Calculated properties

We ran MVS on the (11-20) facet of PtMg4Si2 (space group R-3m) (6.6 Å film) and found that its density of states within about 0.2 eV of the Fermi level is 0.363 states/eV per atom.
When the (100) facet of PtCo2W (space group I-4m2) (3.7 Å film) is calculated with GGA-PBEsol, the density of states within about 0.2 eV of the Fermi level is 1.273 states/eV per atom, the spin polarisation near the Fermi level is -48.19 % and the largest spin moment on one atom is 1.327 μB.
When Y2AuAg3 (space group P4mm) is calculated with HSE, the density of states within about 0.2 eV of the Fermi level is 0.328 states/eV per atom.
When CuPt3Co2 (space group P4/mmm) is calculated with GGA-PBEsol, the density of states within about 0.2 eV of the Fermi level is 0.871 states/eV per atom, the spin polarisation near the Fermi level is -52.53 % and the largest spin moment on one atom is 1.919 μB.
We ran DFT-LDA on the (110) facet of Ir3Sc2Y (space group P4/mmm) (4.6 Å film) (remark: doubtful) and found that its density of states within about 0.2 eV of the Fermi level is 0.396 states/eV per atom.
We ran GGA-PBEsol on a (001) slab of VNb2C2 (about 11 Å thick (on the ordered crystal's own axes), with Ta for the outermost V) and found that its density of states within about 0.2 eV of the Fermi level is 0.632 states/eV per atom.
When the (100) facet of Sn2AuPdLa (space group P4/nmm) (9.2 Å film) is calculated with r²SCAN+SOC, the density of states within about 0.2 eV of the Fermi level is 0.565 states/eV per atom.
We ran r²SCAN on the (001) facet of PdNb8 (space group Fmmm) (13.7 Å film) and found that its density of states within about 0.2 eV of the Fermi level is 1.096 states/eV per atom.
When CuNi2W (space group P4/mmm) is calculated with WC, the density of states within about 0.2 eV of the Fermi level is 0.551 states/eV per atom and the mean Fermi velocity is 4.355 10⁵ m/s.
When Zn2HfSc (space group P4/mmm) is calculated with optB88-vdW, the density of states within about 0.2 eV of the Fermi level is 0.839 states/eV per atom and the mean Fermi velocity is 2.595 10⁵ m/s.
We ran r²SCAN on the (10-10) surface of Nb2RhAl3 (space group P63/mmc) (13.5 Å film) and found that its density of states within about 0.2 eV of the Fermi level is 0.471 states/eV per atom.
We ran r²SCAN on a (110) slab of MoNb8 (about 14 Å thick, with Ti for the outermost Nb) and found that its density of states within about 0.2 eV of the Fermi level is 1.169 states/eV per atom, its spin polarisation near the Fermi level is 18.17 % and its largest spin moment on one atom is 1.051 μB.
We ran DFT-LDA on the (11-20) facet of Ga2LaGe2 (space group P-3m1) (4.4 Å film) (remark: doubtful) and found that its density of states within about 0.2 eV of the Fermi level is 0.357 states/eV per atom.
When a (110) film of Co2AlSi (about 8 Å thick (on the ordered crystal's own axes), with In for the outermost Al) is calculated with vdW-DF-C09, the density of states within about 0.2 eV of the Fermi level is 0.797 states/eV per atom.
We ran r²SCAN on the (11-20) facet of Ga2Cu4ZrSc (space group P-6m2) (4.2 Å film) and found that its density of states within about 0.2 eV of the Fermi level is 0.608 states/eV per atom.
When FeMnSi2 (space group P2_1) is calculated with GGA-PBEsol, the density of states within about 0.2 eV of the Fermi level is 0.756 states/eV per atom, the spin polarisation near the Fermi level is -33.08 % and the largest spin moment on one atom is 0.657 μB.
When the (010) surface of SrCaAuAl (space group Amm2) (4.4 Å film) is calculated with GGA-PBEsol (remark: doubtful), the density of states within about 0.2 eV of the Fermi level is 0.727 states/eV per atom.
When the (110) facet of Ir4TiSc3 (space group P4/mmm) (8.7 Å film) is calculated with r²SCAN, the density of states within about 0.2 eV of the Fermi level is 0.635 states/eV per atom.
When a (001) slab of WV (about 9 Å thick ({110} on the underlying cubic axes), with Cr for the outermost V) is calculated with GGA-PBEsol, the density of states within about 0.2 eV of the Fermi level is 0.854 states/eV per atom.
We ran MVS on the (100) facet of ZrSc2O (space group Cmmm) (9.5 Å film) and found that its density of states within about 0.2 eV of the Fermi level is 0.848 states/eV per atom.
When the (10-10) facet of Mn2Ge (space group P6_3/mmc) (10.7 Å film) is calculated with HSE, the density of states within about 0.2 eV of the Fermi level is 0.347 states/eV per atom, the spin polarisation near the Fermi level is -19.78 % and the largest spin moment on one atom is 4.136 μB.
When Bi2ZnSc6 (space group P-62m) is calculated with r²SCAN, the density of states within about 0.2 eV of the Fermi level is 1.212 states/eV per atom.
When the (101) facet of Ni4IrSc5 (space group P4/mmm) (9.2 Å film) is calculated with HSEsol+SOC, the density of states within about 0.2 eV of the Fermi level is 0.442 states/eV per atom.
We ran GGA-PBEsol on the (001) facet of Cu3NiPt2 (space group I4_1/amd) (22.0 Å film) and found that its density of states within about 0.2 eV of the Fermi level is 0.962 states/eV per atom.